DFT results

According to EAM (force field), Co5Pt6Ni (Immm) has a bulk modulus of 232 GPa. At the SevenNet-l3i5 (machine-learned potential) level, ordered Ba0.5Sr0.5Mg2Ti2O7 (Cm) shows a bulk modulus of 118 GPa. At the EAM (force field) level, Pd5Ni4 (Immm) shows a bulk modulus of 160 GPa. At the GGA-PBEsol level, Mg2CdZn3S6 (P31m) shows a bulk modulus of 67 GPa.